DFT results

compound  space group  system  functional  result
NdCr₄Al₈(110) slab  I4/mmm  top layer 2 Cr, then 2 Al and, on the other side, top layer 2 Al, then 2 Al and NdCr₂  r2SCAN  mean surface energy 1.74 J/m²; mean tensile surface stress averaged over directions 1.1 N/m
BeCdGe₂As₄(001) slab  I4̄  top layer half a layer of CdGe, then 2 As  r2SCAN  mean surface energy 0.85 J/m²; empty surface states below conduction bottom 0.26 eV; mean tensile surface stress averaged over directions 1.6 N/m